## aqueous cleavage of the Si-Si bond of Si(OH)-Si at a corner of a ten-atom cage cut from silicon and capped with H, as on a (111) face (a cluster model of silicon) by HF with H3O⁺, 3 extra explicit H2O, [preassociated etchant] = 1 M, associative mechanism
ωB97M-V/SMD//B3LYP-D4 results
remark: this method missed its lab check; the change with temperature is unreliable; a lower path may exist
ΔG‡ at 80 °C (maximum rise in G from the reactants or any prior minimum): 120.5 kJ mol⁻¹
per-bond log10 TST rate (rate in s⁻¹) for 1 M preassociated etchant at T = 80 °C: -5.0

## GeH(OH)2-GeH3 + F⁻ + NH4⁺ in water, Ge-Ge bond cleavage (cluster model of germanium), 3 additional explicit water molecules, 1 M preassociated etchant, direct pathway without adduct formation
ωB97M-V/SMD//B3LYP-D4 results
remark: this method missed its lab check; the change with temperature is unreliable; ωB97M-V's barriers for Ge and SiGe are far above those from measured etch rates
ΔG‡ at 80 °C (maximum rise in G from the reactants or any prior minimum): 136.1 kJ mol⁻¹
per-bond log10 TST rate (rate in s⁻¹) for 1 M preassociated etchant at T = 80 °C: -7.3

## Si-Si bond cleavage in Si(SiH3)F2-SiH3 (a cluster model of silicon) by HF2⁻ in aqueous solution, 6 additional explicit H₂O, etchant at 1 mol L⁻¹, associative reaction path
ωB97M-V/SMD//B3LYP-D4 results
remark: this method missed its lab check; the change with temperature is unreliable; rough, as its top isn't a saddle; B3LYP-D4 and ωB97M-V disagree, so the saddle may be misplaced
ΔG‡ at 80 °C (maximum rise in G from the reactants or any prior minimum): 51.4 kJ mol⁻¹
log10(k_Eyring/s⁻¹) per bond at 80 °C with 1 mol/L etchant: 5.3

## the aqueous cleavage of the Ge-Ge bond of GeH2(GeH3)-GeH3 (a cluster model of germanium) by water, 1 further explicit water, in pure water, direct path with no adduct
ωB97M-V/SMD//B3LYP-D4 results
remark: this method missed its lab check; the change with temperature is unreliable; a lower path may exist; ωB97M-V's barriers for Ge and SiGe are far above those from measured etch rates
ΔG‡ at 80 °C (maximum rise in G from the reactants or any prior minimum): 198.3 kJ mol⁻¹
per-bond log10 TST rate (rate in s⁻¹) in water alone at T = 80 °C: -16.5
ΔG‡ at 160 °C (maximum rise in G from the reactants or any prior minimum): 208.2 kJ mol⁻¹
per-bond log10 TST rate (rate in s⁻¹) in water alone at T = 160 °C: -12.2

## the aqueous cleavage of the Hf-O bond of HfF3-OSi(OH)3 (a cluster model of a silicate of Hf) by H3PO4, 3 further explicit waters, etchant at 1 mol/L, a path on which the metal first binds the new group
ωB97M-V/SMD//B3LYP-D4 results
remark: this method missed its lab check; the change with temperature is unreliable; the metal has fewer neighbors than in many solids, so may react far more easily than its film; the metal may hold too few waters; ωB97M-V's barriers on metals are below measured ones; forms with a further bridge, which can be much lower, were left out
ΔG‡ at 80 °C (maximum rise in G from the reactants or any prior minimum): 36.8 kJ mol⁻¹
log10(k_Eyring/s⁻¹) per bond at 80 °C with 1 mol/L etchant: 7.4
ΔG‡ at 160 °C (maximum rise in G from the reactants or any prior minimum): 38.3 kJ mol⁻¹
log10(k_Eyring/s⁻¹) per bond at 160 °C with 1 mol/L etchant: 8.3

## oxidation of the Si-Si bond in the silicon cluster model Si(SiH3)3-SiH3 by aqueous H2O2/HF, +3 explicit H2O, [preassociated etchant] = 1 M, stepwise oxidation
ωB97M-V/SMD//B3LYP-D4 results
remark: this method missed its lab check; the change with temperature is unreliable
ΔG‡ at 80 °C (maximum rise in G from the reactants or any prior minimum): 126.1 kJ mol⁻¹
per-bond log10 TST rate (rate in s⁻¹) for 1 M preassociated etchant at T = 80 °C: -5.8

## Si–Si backbond rupture by HF in an aqueous medium at a Si(100) site modeled as SiH2-Si on an edge of a Si10 cage with H termination, 3 additional explicit H₂O, etchant at 1 mol L⁻¹, associative reaction path
ωB97M-V/SMD//B3LYP-D4 results
remark: this method missed its lab check; the change with temperature is unreliable; rough, as its top isn't a saddle
ΔG‡ at 80 °C (maximum rise in G from the reactants or any prior minimum): 103.8 kJ mol⁻¹
log10(k_Eyring/s⁻¹) per bond at 80 °C with 1 mol/L etchant: -2.5

## Si–Si bond cleavage in the SiGe cluster model Si(OH)3-Si(GeH3)3 by HF2⁻ in aqueous solution, 3 additional explicit H₂O, etchant at 1 mol L⁻¹, associative reaction path
ωB97M-V/SMD//B3LYP-D4 results
remark: this method missed its lab check; the change with temperature is unreliable
ΔG‡ at 80 °C (maximum rise in G from the reactants or any prior minimum): 60.4 kJ mol⁻¹
log10(k_Eyring/s⁻¹) per bond at 80 °C with 1 mol/L etchant: 3.9

## Si-O scission of Si(CF3)(OH)2-OSiH3 by H2O aided by H3PO4 in water, modelling a low-k film or a silane-derived monolayer, 3 additional explicit H₂O, etchant at 1 mol L⁻¹, associative reaction path
ωB97M-V/SMD//B3LYP-D4 results
remark: this method missed its lab check; the change with temperature is unreliable
ΔG‡ at 80 °C (maximum rise in G from the reactants or any prior minimum): 67.2 kJ mol⁻¹
log10(k_Eyring/s⁻¹) per bond at 80 °C with 1 mol/L etchant: 2.9
ΔG‡ at 160 °C (maximum rise in G from the reactants or any prior minimum): 87.2 kJ mol⁻¹
log10(k_Eyring/s⁻¹) per bond at 160 °C with 1 mol/L etchant: 2.4

## oxidation of the Si–H bond in the silicon cluster model SiH(SiH3)2–H by HO2⁻ in aqueous solution, 4 extra explicit H2O, [etchant] = 1 M, multistep oxidation pathway
ωB97M-V/SMD//B3LYP-D4 results
remark: this method missed its lab check; the change with temperature is unreliable
ΔG‡ at 80 °C (maximum rise in G from the reactants or any prior minimum): 92.2 kJ mol⁻¹
log10(k_Eyring/s⁻¹) per bond at 80 °C with 1 mol/L etchant: -0.8

## aqueous cleavage of the Zn-O bond of Zn(OH)(H2O)2-OSn(OH)3 (a cluster model of an oxide of In, Ga, Zn or Sn, such as IGZO or ITO) by HF with H3O⁺, 3 extra explicit H2O, [preassociated etchant] = 1 M, via initial coordination of the entering group to the metal
ωB97M-V/SMD//B3LYP-D4 results
remark: this method missed its lab check; the change with temperature is unreliable; the metal has fewer neighbors than in many solids, so may react far more easily than its film; the metal may hold too few waters; ωB97M-V's barriers on metals are below measured ones; forms with a further bridge, which can be much lower, were left out
ΔG‡ at 80 °C (maximum rise in G from the reactants or any prior minimum): 46.2 kJ mol⁻¹
per-bond log10 TST rate (rate in s⁻¹) for 1 M preassociated etchant at T = 80 °C: 6.0

## Si-Si bond cleavage in Si(SiH3)F2-SiH3 (a cluster model of silicon) by OH⁻ in aqueous solution, 6 additional explicit H₂O, etchant at 1 mol L⁻¹, associative reaction path
ωB97M-V/SMD//B3LYP-D4 results
remark: this method missed its lab check; the change with temperature is unreliable; the vibrations don't confirm a saddle
ΔG‡ at 80 °C (maximum rise in G from the reactants or any prior minimum): 41.2 kJ mol⁻¹
log10(k_Eyring/s⁻¹) per bond at 80 °C with 1 mol/L etchant: 6.8

## the aqueous cleavage of the Ge-O bond of Ge(GeH3)2(OH)-OGeH3 (a cluster model of germanium's native oxide) by H2O2 (keeping its O-O bond), 3 further explicit waters, etchant at 1 mol/L, associative path
ωB97M-V/SMD//B3LYP-D4 results
remark: this method missed its lab check; the change with temperature is unreliable
ΔG‡ at 80 °C (maximum rise in G from the reactants or any prior minimum): 102.6 kJ mol⁻¹
log10(k_Eyring/s⁻¹) per bond at 80 °C with 1 mol/L etchant: -2.3

## aqueous-phase reaction SiH3-SiH3 + OH⁻ (Si–Si cleavage, Si cluster model), 1 M etchant, no further explicit water, associative path
ωB97M-V/SMD//B3LYP-D4 results
remark: this method missed its lab check; the change with temperature is unreliable; the vibrations don't confirm a saddle; with so few waters the barrier may be far off
ΔG‡ at 80 °C (maximum rise in G from the reactants or any prior minimum): 32.9 kJ mol⁻¹
log10(k_Eyring/s⁻¹) per bond at 80 °C with 1 mol/L etchant: 8.0

## Al–P bond oxidation in AlCl2(H2O)-PH2 (AlP cluster model) by aqueous Br2, 3 extra explicit H2O, [etchant] = 1 M, multistep oxidation pathway
ωB97M-V/SMD//B3LYP-D4 results
remark: this method missed its lab check; the change with temperature is unreliable; rough, as its top isn't a saddle; the metal has fewer neighbors than in many solids, so may react far more easily than its film; the metal may hold too few waters; ωB97M-V's barriers on metals are below measured ones
ΔG‡ at 80 °C (maximum rise in G from the reactants or any prior minimum): 12.4 kJ mol⁻¹
log10(k_Eyring/s⁻¹) per bond at 80 °C with 1 mol/L etchant: 11.0

## oxidation of the Ge–H bond in the SiGe cluster model GeH(SiH3)2–H by H2SO5 in aqueous solution, one-step oxidation mechanism, with 3 additional explicit waters, etchant as a preformed complex at 1 M
ωB97M-V/SMD//B3LYP-D4 results
remark: this method missed its lab check; the change with temperature is unreliable; B3LYP-D4 and ωB97M-V disagree, so the saddle may be misplaced; probably too high, as this functional overestimates saddles with a long O-O bond; ωB97M-V's barriers for Ge and SiGe are far above those from measured etch rates
ΔG‡ at 80 °C (maximum rise in G from the reactants or any prior minimum): 139.0 kJ mol⁻¹
per-bond log10 TST rate (rate in s⁻¹) for 1 M preassociated etchant at T = 80 °C: -7.7
ΔG‡ at 130 °C (maximum rise in G from the reactants or any prior minimum): 147.6 kJ mol⁻¹
per-bond log10 TST rate (rate in s⁻¹) for 1 M preassociated etchant at T = 130 °C: -6.2